formula, space group, functional, result
Ca2Ru2Zn, Immm, DFT-r2SCAN, resistivity times mean free path along worst axis 58.9 ×10⁻¹⁶ Ω m²
monoclinic Ba4ScPu3O12, "C2/m, #12", r²SCAN+U, nearest neighbours (Pu–O) 2.13 Å; nearest neighbours (Sc–O) 2.14 Å; nearest neighbours (Ba–O) 2.71 Å